First-principles data

Within r²SCAN, the (001) surface of stannite copper cadmium germanium sulfide is found to have a VBM depth below vacuum of 5.1 eV.
The (001) surface of MgScAlO4 (P2/m, No. 10) was studied in r2SCAN+rVV10, where its VBM depth below vacuum equals 6.9 eV.
Within r²SCAN, the (100) surface of SrAl4O7 (C2/c) is found to have a VBM depth below vacuum of 5.5 eV.
Within r2SCAN+rVV10, the (021) surface of Sr4Sn2Se9 (Pbam, No. 55) is found to have a VBM depth below vacuum of 4.0 eV.
The (010) surface of alpha′-gallium sesquisulfide (Cc, No. 9) was studied in r²SCAN, where its VBM depth below vacuum equals 6.2 eV.
The (010) surface of Gd3AlTa12O36 (Cm) was studied in r²SCAN, where its VBM depth below vacuum equals 6.5 eV.
The (010) surface of Sr2TaN3 (C2/c, No. 15) was studied in r²SCAN, where its VBM depth below vacuum equals 2.5 eV.
The (01-12) surface of eskolaite (chromic oxide) was studied in r²SCAN, where its VBM depth below vacuum equals 5.1 eV.